Computed values

Nb5Fe (space group No. 12), on the lattice of Zr5Fe by PBEsol → density of electronic states g(E) within roughly 0.2 eV on either side of the Fermi level 1.334 states/eV per atom, spin polarization near EF 7.58 %, max. atomic spin moment ms 1.956 μ_B
InTe2 (space group P-3m1) by r²SCAN → density of electronic states g(E) within roughly 0.2 eV on either side of the Fermi level 0.549 states/eV per atom, average Fermi velocity 7.480 10⁵ m/s, Voigt–Reuss–Hill shear modulus 13.51 GPa, Young's modulus (Voigt–Reuss–Hill average) 37.07 GPa, single-crystal elastic constant C11 75.39 GPa, single-crystal elastic constant C12 37.63 GPa